Calculations on ordered Ca0.5Sr0.5HfO3 (#25) with MACE-MPA-0 (machine-learned potential) yield a volume per atom of 14.2 Å³/atom.

Calculations on Mg3CTe (Pm-3m) (+0.8% biaxial strain in the (001) plane) with DFT (PBEsol) (remark: doubtful) yield a static ε_r of 29.3.